Boltzmann equation in r²SCAN+rVV10 gives orthorhombic HfCuTlSe3 (Cmcm) (temperature: 300) a mean lattice thermal conductivity at 300 K by the Boltzmann equation in r2SCAN of 1.20 W/(m K), a lattice thermal conductivity in its worst direction at 300 K by the Boltzmann equation in r2SCAN of 0.53 W/(m K), a ratio of the best direction's lattice thermal conductivity to the worst's at 300 K by the Boltzmann equation in r2SCAN of 3.41, a mean width of the phonons, as a share of their frequency, at 300 K by the Boltzmann equation in r2SCAN of 3.53 % and a share of the lattice thermal conductivity that is tunnelling between modes at 300 K by the Boltzmann equation in r2SCAN of 11.50 %.
rev-vdW-DF2 gives rhombohedral Sn2Cd2Sb3 (R-3m) a volume of 28.4 Å³/atom.
r²SCAN+U predicts that tetragonal VTiO4 (I41md) (remark: the magnetic order is undecided) has a largest atomic moment of 0.82 μB, a magnetisation of 0.19 T and a lead of parallel spins over the best other order of 1 meV per magnetic atom.
r²SCAN+rVV10 gives Zn3In8Sn3N14 (P21) an energy above competing phases of 9 meV/atom.
r²SCAN+rVV10 predicts that cubic Ti8Hg6LaTlO24 (Pm-3) (remark: with spin-orbit coupling) has an energy above competing phases of 44 meV/atom.
hybrid DFT (HSE06) predicts that orthorhombic Ce2Rb2S5 (Cmce) has a calculated least direct gap of 1.46 eV.
DFT (r2SCAN) gives hexagonal SnAu2Sb (P63/mmc) a magnetic moment of 0.00 μB/atom.
r²SCAN+rVV10 predicts that rhombohedral Bi2TeSe (R-3m) has a density of 8.67 g/cm³, an energy above competing phases of 173 meV/atom, a cohesive energy of 2.71 eV/atom and a states at Fermi level of 0.48 per eV per atom.
DFT-PBEsol predicts that rhombohedral AlPt2Sr (R-3m) has a density of 9.76 g/cm³, an energy above competing phases of 109 meV/atom and a states at Fermi level of 0.38 per eV per atom.
DFT (r2SCAN) gives tetragonal InBi2O6 (P42/mnm) a volume of 14.0 Å³/atom.
DFT (r2SCAN) predicts that hexagonal Al3FeN4 (P63mc) (temperature: 300) has a share of the heat-carrying phonons' scattering that is by four-phonon collisions at 300 K by the Boltzmann equation in r2SCAN of 2.5 %, a free path beyond which half of the heat is carried at 300 K by the Boltzmann equation in r2SCAN of 374.5 nm and a ratio of the lattice thermal conductivity to the linear expansion at 300 K in r2SCAN of 39.22 MW/m.
r²SCAN+U predicts that hexagonal iron oxyfluoride (FeOF) (P-6m2) has a largest atomic moment of 3.84 μB, a magnetisation of 0.00 T and a lead of parallel spins over the best other order of -269 meV per magnetic atom. When FeOF (P42/mnm) is measured, the ordered moment is 4.8 μB (for Fe, 4.2 K).